{"formula": "perovskite LaLuO3", "case": "(001) film at 0% biaxial strain, space group Pnma, pseudocubic axes a ≤ b", "xc": "PBEsol on r²SCAN+rVV10 geometries", "remark": "not checked against measurements", "mean Z*aa(La) [e]": 4.30, "average Born effective charge of La along the b axis [e]": 3.81, "average dynamical effective charge of lanthanum in the c direction [e]": 4.30, "mean Z*aa(Lu) [e]": 3.84, "average Born effective charge of Lu along the b axis [e]": 3.79, "average dynamical effective charge of lutetium in the c direction [e]": 3.84}